DFT-HSE06 gives orthorhombic AgInPdPt in No. 47 a density of states within about 0.2 eV of the Fermi level of 0.184 states/eV per atom, a mean Fermi velocity of 6.807 10⁵ m/s, a shear modulus (Hill average) of 55.74 GPa, a Young's modulus (Hill average) of 148.6 GPa, a Poisson's ratio (Hill average) of 0.333 and a longitudinal speed of sound in a polycrystal of 4.130 km/s.

DFT-HSE06 gives monoclinic Au2CsK2P2Rb in No. 6 a calculated smallest direct gap of 1.500 eV.